{"formula": "Rb2NaAsBr2Cl4", "sg": "#139", "case": "with the lattice vectors of Cs2NaAsBr2Cl4", "xc": "r2SCAN", "remark": "without LO-TO splitting", "highest phonon wavenumber at q = 0 (without LO–TO splitting) [cm-1]": 256}